First-principles data

L12 ScPt3 (space group Pm-3m) by LDA → near-Fermi-level density of states (DOS, window half-width ≈ 0.2 eV) 0.662 states/eV per atom, mean magnitude of the group velocity on the Fermi surface 3.997 10⁵ m/s
S4TiTl2Zn (space group C2/m, #12), +3% shear strain between [100] and [010] by PBE (remark: doubtful) → electron effective mass 0.59 m_0
ScGaNb2O8 (space group C222) by PET-OMat-S (machine-learned potential) → lowest optical-branch frequency at the BZ center (negative for an imaginary mode) -90.79 cm⁻¹
B1 InN by WC (remark: doubtful: the gap is so narrow that the bands may be crossed or inverted) → calculated lowest direct bandgap 0.897 eV [experiment: InN (P63mc): band gap 0.7 eV (approximate)]